First-principles data

B2GP-PLYP-D3(BJ)//ωB97X-D3(BJ) run on electron-attachment-induced dissociation of gaseous NiH into H⁻ and a neutral nickel atom (remark: not checked against measurements; the double hybrid and the other functionals disagree; spin-contaminated) finished: 0 K thermochemical threshold energy = 1.43 eV
HSE06-D3(BJ)//r2SCAN+rVV10 run on amorphous Si3N4 surface with 4.3 NH2 nm⁻² and 4.3 NH nm⁻², reaction [C5H7O2]* + HfCl4 → Cl* + [C5H7O2]HfCl3 at a full inhibitor layer of acetylacetone (enol) (bound by Hacac + NH2* → C5H7O2* + NH3; 3.4 per nm²), less one molecule per cell,, 1.16 nm² cell (remark: not checked against measurements; its edge-sharing tetrahedra may be unusually reactive; one patch of a glass that a learned potential made; the separated products may be too high; the slab has a lower form) finished: reaction energy from the separated reactants to the separated products = -0.24 eV
r2SCAN run on cuprous oxide (Cu2O) (No. 224), N_O–N_O center, charge -1, D2d symmetry, local vibrational mode: the 2nd highest of 3, 2-fold degenerate finished: proportion of the vibrational mode's kinetic energy carried by one atom of the defect's nitrogen pair = 0.68, fraction of the mode's kinetic energy on the other of the two defect N atoms = 0.10, maximum kinetic energy distribution (KED) fraction among the 4 copper atoms 1.80 Å from the defect's nitrogen = 0.05, 2nd largest fractional contribution to the mode kinetic energy among the 4 Cu neighbours 1.80 Å away from the N of the defect = 0.04, mode KE fraction on one Cu at 1.80 Å from defect N (3rd highest of 4 values) = 0.03, 4th largest fractional contribution to the mode kinetic energy among the 4 Cu neighbours 1.80 Å away from the N of the defect = 0.03
HSE06 run on 3C-gallium phosphide, F_i defect, in the lowest form on its migration path (remark: not checked against measurements) finished: relaxation volume at charge -1, Fermi level at the top of the valence band = 6.4 Å³, Ω_rel for q = -1 with EF at the conduction-band minimum = 9.5 Å³
r2SCAN run on hexagonal boron nitride, H_i defect, at the measured lattice, charge +1, atom: B with 3 N at 1.42 to 1.53 Å, 2.0 Å from the defect finished: QTAIM atomic charge of B in the ground state = 2.21 e, shift in the QTAIM atomic charge of B from its value in the defect-free crystal = -0.01 e
transition-state theory on RPBE with PBEsol's prefactor run on one adsorbed Rh atom at an A-type step (square microfacet) of Rh(111) with an alternating Rh–Sn step edge (remark: the same calculation in r2SCAN+rVV10 missed its lab check on barriers; the added element's arrangement is assumed) finished: hopping rate per path along the step edge, at its foot, at 25 °C = 280 s⁻¹, hopping rate per path along the step edge, at its foot, at 100 °C = 31000 s⁻¹, hopping rate per path along the step edge, at its foot, at 250 °C = 6.6e+06 s⁻¹, hopping rate per path along the step edge, at its foot, at 400 °C = 1.3e+08 s⁻¹
r2SCAN+rVV10 run on (10-10) 180° domain wall in wurtzite GaN, the zigzag inversion boundary IDB*, at +4% biaxial strain across the polar axis (remark: not checked against measurements) finished: domain wall energy = 268.2 mJ/m², ΔE‡ for a one-step displacement of the whole domain wall, per wall area = 415.4 mJ/m², change in polarization across the domain wall = 240.5 μC/cm²
LDA run on antiparallel bilayer of Bi2Se3 on InSe sliding from AbbA BaCbA to AbbA CbAcB stacking, sites lettered from the bottom, anions in capitals, strained to a common lattice (remark: not checked against measurements) finished: lattice constant = 4.020 Å, change in the electrostatic potential jump, upper minus lower vacuum = -32.2 mV, switchable 2D polarization (half the absolute change in out-of-plane dipole moment per unit area) = 0.143 pC/m, sliding barrier (out of AbbA CbAcB stacking) = 39.31 meV per unit cell, sliding barrier per area (out of AbbA CbAcB stacking) = 2.809 meV/Å², sliding barrier (out of AbbA BaCbA stacking) = 13.03 meV per unit cell
r2SCAN run on underdense amorphous InGaZnO4 of density 4.75 g/cm³, O atom (bonded to 1 In and 3 Ga; 3.66 Å from the defect) at an O vacancy (charge 0; the missing O was bonded to 1 In, 1 Ga and 2 Zn; nearest metals Zn at 2.1 Å, Ga at 2.2 Å, In at 2.3 Å, Zn at 2.4 Å and Zn at 3.0 Å) (remark: not checked against measurements; a learned potential made the glass; with the core hole its sign may differ) finished: initial-state O 1s core-level binding energy shift relative to the O average in the defect-free film = 0.44 eV, O 1s BE shift (initial state only, same atom, defective minus pristine) = -0.34 eV
r2SCAN on r2SCAN+rVV10 geometries run on HfO2(-111) (monoclinic, hydroxylated, 2.3 terminal OH nm⁻² + 2.3 bridging OH nm⁻²), O atom (bonded to C) of intact adsorbed CO, coverage 0.76 per nm² (remark: less sure, as electrons probably drifted into a level that the hole pulls down) finished: Bader atomic charge q(O) in the core-hole final state, hole charge counted = -0.65 e, number of electrons gained by the adsorbate on core-hole formation from Bader analysis, which overestimates the charge transfer = 0.49
PBEsol on HSE06 geometries run on 4H-silicon carbide (No. 186), W_Si defect, 4H polytype, charge 0, spin 1, on the quasi-cubic site of Si, about C3v symmetry, nucleus: C with 3 Si at 1.86 to 1.87 Å and 1 W at 2.02 Å, 2.02 Å from the atom with the most spin, mean of 3 alike finished: carbon-13 contact hyperfine coupling = -9.04 MHz, dipolar part of the ¹³C hyperfine interaction, (A∥ − A_iso)/2 = 0.68 MHz, site spin magnetisation (Voronoi-cell integration) = 0.062 electrons
HSE06 run on quartz (silica) (No. 154), As_Si–F_i center, charge +1, spin 1/2, about C1 symmetry, nucleus: O with 2 Si at 1.60 to 1.62 Å, 4.06 Å from the atom with the most spin finished: smallest-magnitude principal value of the ¹⁷O hyperfine tensor = 0.22 MHz, ¹⁷O A-tensor eigenvalue of intermediate magnitude = 0.39 MHz, ¹⁷O HFC principal value Aii (greatest in magnitude) = -10.4 MHz, core-polarization contribution to the ¹⁷O isotropic hyperfine coupling constant = 2.79 MHz
RPBE//rev-vdW-DF2 run on N–O bond scission of NO* to N* + O* over Co(0001) (remark: not checked against measurements) finished: ΔE_rxn (species adsorbed separately) = -1.24 eV
PBEsol run on wurtzite Al0.75Sc0.25N with 16.7% Y on the cation sublattice, (0001) film at 0% biaxial strain, one quasi-random Al28Sc12Y8N48 cell, single domain (remark: not checked against measurements) finished: elastic modulus C11 = 252 GPa, elastic modulus C12 = 142 GPa, elastic modulus C13 = 127 GPa, elastic modulus C33 = 172 GPa, elastic modulus C44 = 86 GPa
LDA run on Ruddlesden-Popper Ca3Sn2O7, stress-free, space group Cmc21, the ideal Ruddlesden-Popper cell's axes a ≤ b (remark: this method missed its lab check) finished: lattice constant a = 3.947 Å, unit-cell edge length b = 3.947 Å, length of lattice vector c = 19.367 Å, formula unit volume Vfu = 150.78 Å³
a collision-limit estimate on r2SCAN-D4//PBE0-D3(BJ) run on gas-phase reaction NbF4(NHtBu) → NbF4 + NHtBu (remark: not checked against measurements) finished: log10 of the upper limit to the high-pressure-limit rate constant (s⁻¹) at 200 °C = -15.4, log10 of the upper limit to the high-pressure-limit rate constant (s⁻¹) at 300 °C = -9.2, log10 of the upper limit to the high-pressure-limit rate constant (s⁻¹) at 400 °C = -4.8
transition-state theory on ωB97M-V//r2SCAN+rVV10 run on amorphous Si2N2O slab bearing NH2 (1.7 nm⁻²), OH (3.4 nm⁻²) and NH (3.4 nm⁻²), Si2H6 adsorbed, 1.18 nm² cell (remark: not checked against measurements; one patch of a glass that a learned potential made; the slab has a lower form) finished: activation energy for molecular desorption from the Arrhenius equation at 250 °C = 0.44 eV, log10[k_des,mol (s⁻¹)] at 150 °C = 10.4, log10[k_des,mol (s⁻¹)] at 250 °C = 11.5, log10[k_des,mol (s⁻¹)] at 350 °C = 12.1, log10[k_des,mol (s⁻¹)] at 450 °C = 12.6
ωB97X-D3(BJ) run on gaseous ZnMe(OtBu)⁻, doublet, anion of: (tert-butoxo)(methyl)zinc (remark: the ion is at best metastable) finished: zero-point energy = 4.328 eV
RPBE-D3//r2SCAN+rVV10 run on EtOH adsorbed on hydroxylated anatase TiO2(001), with 4.7 terminal OH per nm², coverage 0.78 per nm², intact (remark: not checked against measurements; the real surface's reconstruction is left out) finished: adsorption energy E_ads (negative = exothermic) = -0.62 eV
r2SCAN run on HfZrO4 (P-1), Mg on Zr's site, an ordered alloy finished: number of unpaired electrons per defect of charge 0 = 0.0, number of unpaired electrons per defect of charge -1 = 1, number of unpaired electrons per defect of charge -2 = 0.0
LAK on r2SCAN geometries run on amorphous Ga-Zn oxide (Ga:Zn = 2:1), Ga atom (bonded to 4 O; 3.02 Å from the defect) at an O vacancy (charge +2; the missing O was bonded to 2 Ga and 1 Zn; nearest metals Zn at 2.6 Å, Ga at 2.9 Å, Ga at 3.0 Å, Ga at 3.1 Å and Ga at 3.2 Å) (remark: such values missed their lab check; a learned potential made the glass) finished: ⁷¹Ga quadrupolar coupling constant C_Q = 22.7 MHz
LAK on r2SCAN geometries run on amorphous In-Ga-Zn oxide (In:Ga:Zn = 1:2:1), Ga atom (bonded to 5 O; 3.63 Å from the defect) at an O vacancy (charge 0; the missing O was bonded to 1 Ga and 3 Zn; nearest metals Zn at 1.5 Å, Zn at 1.6 Å, Zn at 1.6 Å, Ga at 2.7 Å and In at 3.5 Å) (remark: such values missed their lab check; a learned potential made the glass; the sign means little, as η is near 1) finished: ⁷¹Ga quadrupolar coupling constant C_Q = 8.5 MHz
RPBE + dilute-defect thermodynamics run on PdAl (P213), Pd vacancy (remark: not checked against measurements) finished: effective defect formation energy in the stoichiometric compound at low temperature = 1.48 eV
LAK + Landauer transport run on fcc Cu Σ5 (310)[001] symmetric tilt grain boundary with F segregant, substituting for Cu, 1.24 solute atoms per nm² (remark: the same calculation in r2SCAN missed its lab check on pure metals' clean boundaries; may not be converged) finished: added area-specific resistance vs. the undoped boundary = 0.109 fΩ m², AR = 0.266 fΩ m², electron reflection coefficient R (mean) = 23.3 %, G/A (Landauer) = 0.8751 ×10¹⁵ S/m²
transition-state theory on HSE06-D3(BJ)//r2SCAN+rVV10 run on hydroxylated monoclinic ZrO2(-111), with 4.5 bridging OH per nm², H2O adsorbed on a full inhibitor layer of 3-hexyne (bound by hexyne + H* → C6H11*; 3.0 per nm²), 1.33 nm² cell, gas at 10 Pa (remark: r2SCAN+rVV10 missed its lab check on layers' densities and losses) finished: log10 θeq of the intact molecule at 250 °C, neglecting reactions = -1.7
PBE0-D3(BJ)//ωB97X-D3(BJ) run on gaseous AlMe2(SiCl3), name: dimethyl(trichlorosilyl)aluminium (remark: not checked against measurements) finished: ionization energy without geometry relaxation = 9.23 eV, adiabatic ionization energy (rearranged cation) = 8.31 eV, vertical electron affinity = 0.55 eV, adiabatic electron affinity (AEA) = 1.18 eV, vertical detachment energy (VDE) of the anion = 2.00 eV
HSE06 on r2SCAN geometries run on amorphous In2O3, O atom (neighbours In at 2.04 Å (which has 4 O), In at 2.08 Å (6 O), In at 2.15 Å (5 O); 2.31 Å from the defect) at an O vacancy (charge 0; the missing O was bonded to 4 In; nearest metals In at 1.8 Å, In at 2.0 Å, In at 2.6 Å, In at 3.0 Å and In at 3.7 Å) (remark: such values missed their lab check; a learned potential made the glass; it may ionize in a larger cell) finished: ¹⁷O quadrupolar coupling constant C_Q = 3.92 MHz, EFG asymmetry parameter η = 0.53
PBE0-D3(BJ)//ωB97X-D3(BJ) run on electron-induced loss of a singly charged hydrogen cation from gas-phase MoH4 leaving neutral MoH3 and 2 free electrons (remark: not checked against measurements) finished: 0 K thermochemical threshold energy = 15.99 eV
r2SCAN-D4//ωB97X-D3(BJ) run on gas-phase dissociative ionization e⁻ + Sn(iPr)(NMe2) → Sn(NMe2)⁺ + iPr + 2 e⁻ (remark: not checked against measurements) finished: 0 K thermochemical threshold energy = 8.22 eV
scalar-relativistic ωB97M-V run on isolated neutral N–Sn atom pair, lowest electronic state found, classical scattering by the repulsive part of the potential, by centre-of-mass energy (remark: not checked against measurements) finished: diffusion cross section at 100 eV = 2.93 Å², diffusion cross section at 300 eV = 1.69 Å², diffusion cross section at 1000 eV = 0.829 Å², diffusion cross section at 3000 eV = 0.369 Å²
HISS run on substitutional Cl at the O site in a-InGaZnO with In:Ga:Zn = 2:3:1, at an O site originally bonded to Ga at 1.87 Å, Ga at 2.04 Å, In at 2.26 Å, In at 2.41 Å (remark: a learned potential made the glass; not checked against measurements; one site in one model; may include the glass's own relaxation) finished: Ec − ε(+1/-1) = -0.54 eV
harmonic transition-state theory on optB88-vdW//rev-vdW-DF2 run on the reaction CH2NH* → CH2N* + H* on Hf/N-terminated HfN(100) (remark: the same calculation in rev-vdW-DF2 missed its lab check on barriers; the program warned about an electronic state) finished: decadic logarithm of the forward rate coefficient in s⁻¹ at 200 °C = -1.7, decadic logarithm of the forward rate coefficient in s⁻¹ at 300 °C = 0.9, decadic logarithm of the forward rate coefficient in s⁻¹ at 400 °C = 2.7, lg(k_rev/s⁻¹) at 300 °C, site-normalised, unit coverages = 0.6, log10 of the fraction of gas-phase collisions with the surface that lead to reaction at 300 °C = 0.0